Calculated properties

crystal, symmetry, case, method, remark, result
yttrium orthoaluminate, Imma, (001) plane strained biaxially by +1%, LDA, -, hole mass (harmonic mean over directions) 1.033 m_e
half-Heusler ScNiSb, -, -, LDA, doubtful: the gap is so narrow that the bands may be inverted, hole mass (harmonic mean over directions) 0.355 m_e
silver tetrafluoroaurate, I4/mcm, -, PBE+D3(BJ), -, hole mass (harmonic mean over directions) 3.059 m_e
ordered GaP0.5As0.25Sb0.25, Cm, -, LDA, doubtful: the gap is so narrow that the bands may be inverted, hole mass (harmonic mean over directions) 0.106 m_e
TlTaO4 (thallium tantalum oxide), Cmc21, -, GGA-PBEsol, -, hole mass (harmonic mean over directions) 3.625 m_e
barium aluminum tantalate, P4/mmm, (100) plane strained biaxially by +2%, LAK, -, "hole mass (harmonic mean over directions) 1.501 m_e; energy relative to the unstrained cell 8.861 meV/atom; mean in-plane stress, positive in tension 5.471 GPa"
chalcopyrite cadmium silicon arsenide, -, -, GGA-PBEsol, -, hole mass (harmonic mean over directions) 0.103 m_e
Cd4HfSnO8, P2/m, "+1% biaxial strain in the (010) plane, other dimensions held", GGA-PBEsol, -, hole mass (harmonic mean over directions) 1.597 m_e